| formula | space group | case | theory | remark | result |
|---|---|---|---|---|---|
| gaseous Sc(MeCp) | - | name: (methylcyclopentadienyl)scandium | G0W0@ωB97X-D3(BJ)//ωB97X-D3(BJ) | not checked against measurements | vertical ionization energy from occupied level 7 (counted from the HOMO, degenerate levels as one) 12.8 eV; vertical ionization energy from occupied level 8 (counted from the HOMO, degenerate levels as one) 13.5 eV; vertical ionization energy from occupied level 9 (counted from the HOMO, degenerate levels as one) 14.7 eV; vertical ionization energy from occupied level 10 (counted from the HOMO, degenerate levels as one) 14.7 eV; vertical ionization energy from occupied level 11 (counted from the HOMO, degenerate levels as one) 16.7 eV; vertical ionization energy from occupied level 12 (counted from the HOMO, degenerate levels as one) 17.6 eV |
| surface step NH₃* + F* ⟶ NH₂* + HF* on Ni₂Al₃(10-11) terminated by Al | - | - | r²SCAN+rVV10//rev-vdW-DF2 | not checked against measurements | reaction energy relative to isolated adsorbed species, without coadsorbate interactions 1.27 eV |
| fluorite CaF₂ | - | interstitial Pd | HSE06 | a lower state may be missing; a further charge may be stable; the carriers may be the host's own; a charge may not be stable; this method missed its lab check | max. stable charge state q 3 e |
| rearranged form of bare monoclinic HfO2(001), then modified (O replaced by 2 F: 2.8 per nm²) | - | recoil ejection of HfF3 from the surface, kick along the outward normal to the group HfF3 as a whole with ligands that it shared with its neighbours, which has 4 Hf-O and 3 F-Hf bonds to the surface and whose Hf lies 1.60 Å below the highest atom, 1.06 nm² cell at 0 K | r2SCAN | - | mean Bader charge on the bonded O neighbors before the kick -1.31 e |
| hexagonal NTa | No. 187 | free-standing (0001) nanofilm (thickness 1.3 nm), 9 atomic layers, both faces Ta-terminated, with 6.7 Cl atoms/nm² adsorbed in an ordered layer on the top face, 300 K, current along [11-20], by projection on atomic spheres | r2SCAN | a slightly lower magnetic state may exist; the adsorbed atoms are so close that they probably repel and overlap | proportion of the total ballistic conductance G_bal in the chlorine adlayer 0.2 %; relative contribution of atomic layer 1 from the top (tantalum) to the ballistic conductance 5.9 %; relative contribution of atomic layer 2 from the top (nitrogen) to the ballistic conductance 0.6 %; relative contribution of atomic layer 3 from the top (tantalum) to the ballistic conductance 2.5 %; relative contribution of atomic layer 4 from the top (nitrogen) to the ballistic conductance 0.2 %; relative contribution of atomic layer 5 from the top (tantalum) to the ballistic conductance 2.9 % |
| corundum (Al₂O₃) | - | pair made of Cl replacing O and Si replacing Al, in its lowest form at each charge | DD-r²SCAN | the pair may not be bound; not checked against measurements | relaxation volume of the defect with charge +2, electron chemical potential at the VBM 10.1 Å³; ΔV_rel (q = +2, EF = EC) 26.2 Å³; formation energy shift per percent of tensile biaxial (001) strain, q = +2, at EF = EV -94 meV/%; strain derivative of the defect formation energy for uniaxial stress along [100] (tensile strain positive), charge state +2, EF at the VBM, minimum over defect orientations -43 meV/%; maximum strain derivative of the defect formation energy over orientations, uniaxial tension along [100], charge state +2, Fermi level at the VBM -19 meV/% |
| a shorted capacitor of monoclinic (P21/c) Hf0.5Zr0.5O2 (001) between O-ended IrO2(100) electrodes | - | 8 cation planes thick, ordered alloy, clamped to the polar phase's lattice, twofold axis a along the polar phase's long axis, rutile IrO2 strained to fit the film, abrupt single-domain model | spin-polarized r²SCAN+rVV10 on geometries relaxed without spin | the same calculation in HSE06 missed its lab check | electron injection barrier (average of top and bottom contacts) 2.46 eV; EF − E_VBM (mean of both interfaces) 1.88 eV |
| amorphous ternary oxide containing gallium and zinc in a mole ratio of 1 to 1 | - | O atom (bonded to 1 Ga and 3 Zn; 3.32 Å from the defect) at an O vacancy holding one H (charge -1; as H on metal; the missing O was bonded to 2 Ga and 1 Zn; nearest metals Zn at 1.7 Å, Ga at 1.9 Å, Zn at 2.5 Å, Zn at 3.0 Å and Ga at 3.1 Å) | HSE06 on r²SCAN geometries | such values missed their lab check; a learned potential made the glass; metals trap two of the electrons; includes a lasting rearrangement of the glass | ¹⁷O quadrupolar coupling constant C_Q 3.45 MHz |
| amorphous ternary oxide containing indium and zinc in a mole ratio of 1 to 3 | - | O atom (bonded to 1 In and 3 Zn; 2.94 Å from the defect) at an O vacancy (charge +2; the missing O was bonded to 1 In and 2 Zn; nearest metals Zn at 2.2 Å, In at 2.2 Å, Zn at 2.2 Å, Zn at 2.5 Å and Zn at 2.8 Å) | r2SCAN | not checked against measurements; a learned potential made the glass; without the cell's charged background, about 0.2 eV higher per unit of positive charge; with the core hole its sign may differ | initial-state O 1s binding energy relative to the average for oxygen in the defect-free film 0.45 eV; initial-state ΔBE(O 1s) vs. the same atom without the defect 0.40 eV |
| Si-Si bond of SiH₂-Si on an edge of an H-terminated ten-atom silicon cluster (a (100) surface model), oxidized by H₂O₂ in the presence of HCl in water | - | 3 further explicit waters, etchant at 1 mol/L, its parts already together, one-step oxidation | ωB97M-V/SMD//B3LYP-D4 | this method missed its lab check | reactant complex (RC) electronic energy relative to infinitely separated reactants -23.4 kJ mol⁻¹; electronic energy of the transition state relative to the separated reactants (2 Si-O bonds form, Si-Si breaks, O-O breaks and 2 H transfers) 76.3 kJ/mol; E_elec(PC) rel. to isolated reactants -500.6 kJ mol⁻¹ |
| monoclinic (P21/c) HfO2 with uncompensated vacancies on 3.12% of the O sites | - | clamped to the polar phase's (001) plane at +2% biaxial strain, in its own lowest orientation, Hf32O62 cell | r²SCAN+rVV10 | not checked against measurements | ΔE relative to the polar Pca2_1 film -66.5 meV per formula unit |
| wurtzite AlN | - | pair made of C replacing N and C replacing N, charge -1, spin 1/2, about Cs symmetry, nucleus: Al with 1 C at 1.91 Å and 3 N at 1.91 to 1.93 Å, 1.91 Å from the atom with the most spin | PBEsol on HSE06 geometries | the isotropic part lacks core polarization | ²⁷Al isotropic hyperfine coupling constant 10.9 MHz; axial part b of the aluminum-27 hyperfine interaction (A∥ = A_iso + 2b) 1.82 MHz |